DFT results

V2GaC in P63/mmc, hexagonal by mBEEF → density of states within about 0.4 eV of the Fermi level 0.577 states/eV per atom
α-Cu3V2O8 (001) in P-1, triclinic, 12.1 Å thin film by r2SCAN → ionization potential 6.63 eV
Ti2W2C3 (110) in C2/m, monoclinic, 8.7 Å thin film by PBEsol → surface energy 3.29 J/m²
HfRhAs in Pnma, P substituting for As, 1 in 8 by r2SCAN (remark: doubtful) → density of states within about 0.4 eV of the Fermi level 0.215 states/eV per atom
Rh3Ga5 in P-1, triclinic, Cd dopant on a Ga site (Cd(Ga)) (site 3 of 5), site fraction 1/20 by PBEsol → substitution energy 1.06 eV
Mg4Zn4S3O2SeTe2 in Pmm2, orthorhombic by r2SCAN → density 4.081 g/cm³, mean distance to the nearest neighbour 2.261 Å, lattice constant a 3.928 Å, lattice constant b 7.804 Å, lattice constant c 10.90 Å, mean distance from Zn to its nearest neighbour 2.075 Å
CoCu2Pd6 in Immm, orthorhombic by PBEsol → volume 13.6 Å³ per atom
CaAu10Cu2 in P-1, triclinic, neutral interstitial N atom (N(i)), 26-atom simulation cell, with respect to the elemental phases by PET-OMat-S (machine-learned potential) → defect formation energy 2.19 eV
CoRhAs2S2 in P21, monoclinic by revTPSS (remark: doubtful: it includes the strain energy of another functional's geometry) → energy of mixing from RhAsS and CoAsS in the P213 structure 14.29 meV/atom
Sr2SiO4 in Fddd by rigid-ion Morse (force field) → shear modulus (Hill average) 26.70 GPa, Young's modulus (Hill average) 71.11 GPa, highest zone-centre vibration of the computed cell 885.1 cm⁻¹, Poisson's ratio (Hill average) 0.332, longitudinal speed of sound in a polycrystal 5.113 km/s, transverse speed of sound in a polycrystal 2.565 km/s
Cd3HgS2Se2 in R3m, rhombohedral by HSE12 → calculated smallest direct gap 1.415 eV, hole mass (harmonic mean over directions) 0.290 m_e
La2CoIr3 in R-3m, rhombohedral by MACE-MPA-0 (machine-learned potential) → shear modulus (Hill average) 37.01 GPa, Young's modulus (Hill average) 102.8 GPa, highest zone-centre vibration of the computed cell 188.3 cm⁻¹, energy of mixing from LaIr2 and LaCo2 in the Fd-3m structure -24.13 meV/atom, Poisson's ratio (Hill average) 0.389, longitudinal speed of sound in a polycrystal 3.888 km/s
InGaTe (11-20) in P3m1, trigonal, 10.4 Å thin film by HSE06 → calculated band gap 0.00 eV
2H-CuAlO2 in P63/mmc, hexagonal, Tl dopant on an Al site (Tl(Al)), site fraction 1/18 by r2SCAN → calculated widest gap near the Fermi level 1.913 eV, calculated gap between filled and empty levels 1.913 eV
La5In3O in Fmmm, orthorhombic, Zn dopant on an In site (Zn(In)) (9-fold site), site fraction 1/12 by PET-OMAD-S (machine-learned potential) → substitution energy 0.65 eV
TiVAl2 (100) in I4/mmm, tetragonal, 7.7 Å thin film by r2SCAN → density of states within about 0.2 eV of the Fermi level 0.661 states/eV per atom
pyrochlore Lu2Ti2O7 in Fd-3m, cubic, W dopant on a Ti site (W(Ti)), site fraction 1/8 by r2SCAN → lattice constant a 10.02 Å, mean distance from the doped site to its 6 nearest neighbours 1.994 Å, change in volume per atom 0.677 %
TaNb4Se2S2 in C2/m, monoclinic by rev-vdW-DF2 → density of states within about 0.2 eV of the Fermi level 0.524 states/eV per atom
CsTlBr4 in P212121, orthorhombic by HISS (remark: doubtful) → calculated widest gap near the Fermi level 3.524 eV
Ti2VO5 in C2/c, monoclinic by HSE06 → calculated widest gap near the Fermi level 0.376 eV, calculated gap between filled and empty levels 0.376 eV, largest spin moment on one atom 2.117 μB
Zr2TaGe2 in P4/mbm, tetragonal by BEEF-vdW → volume 18.6 Å³ per atom
Ge7S3Se4 in Cm, monoclinic, neutral Se vacancy defect (Vac(Se)) (site 3 of 4), 42-atom simulation cell by LDA → calculated gap between filled and empty levels 0.000 eV
CaGe2O5 in P-1, H substituting for O (site 1 of 5), 1 in 20 by r2SCAN → calculated widest gap near the Fermi level 2.474 eV, calculated gap between filled and empty levels 0.429 eV
SnO2 in Fd-3m, cubic by HSE06@PBE → calculated band gap 3.64 eV [experimental value: SnO2 (P42/mnm): band gap = 3.6 eV (n-type)]
ordered In0.5Al0.5Se (001) in C2/c, monoclinic, 9.8 Å thin film by r2SCAN+rVV10 → electron affinity 3.62 eV
CaSc4Zn5 (101) in P4/mmm, tetragonal, 6.6 Å thin film by r2SCAN+D3(BJ) → work function 3.43 eV
Hg2GeTe4 in I-4 by r2SCAN → lattice constant a 6.176 Å, lattice constant c 12.33 Å
CsGaH4 in Pnma, orthorhombic, Sn dopant on a Ga site (Sn(Ga)), doped with 12.5% tin by r2SCAN → net spin moment of the cell 1 μB, largest spin moment on one atom 0.180 μB
HfPdZn4 in P4/mmm, tetragonal, neutral antisite Pd on the Zn sublattice (Pd(Zn)) (8-fold site), 24-atom simulation cell by r2SCAN+SOC → density of states within about 0.4 eV of the Fermi level 0.442 states/eV per atom
Ba2ScAgO4 in P4/mmm, tetragonal, Cd dopant on a Sc site (Cd(Sc)), site fraction 1/4 by HSE06 → calculated widest gap near the Fermi level 2.535 eV, calculated gap between filled and empty levels 0.000 eV
Rb4IrO4 in I4/m, tetragonal, neutral O interstitial (O(i)), 36-atom simulation cell by TASK (remark: not the ground state) → net spin moment of the cell 12 μB, largest spin moment on one atom 1.749 μB
gamma-SrRh2As2 by LDA → calculated band gap 0.00 eV